First-principles data

As4Zr7 (space group P-1), neutral arsenic self-interstitial, 44-atom simulation cell by HSE12s (remark: doubtful: the average over energy may be far from the value at the Fermi level itself, and can even change the other way) => electronic DOS in a window of about ±0.4 eV centered on the Fermi energy 0.484 states/eV per atom
(010) C2MnSc2 surface (space group C2/m), film 9.3 angstroms in thickness by HSE06 (remark: doubtful) => vacuum work function 3.85 eV
AuIn, thin film exposing the (001) face, approx. thickness 13 Å, Pd instead of the outermost In by HISS+SOC => theoretical bandgap energy 0.00 eV
Fr2Na3Br5 (space group C2/m), neutral O interstitial, 30-atom cell by LDA => total spin magnetic moment of the cell 2 Bohr magnetons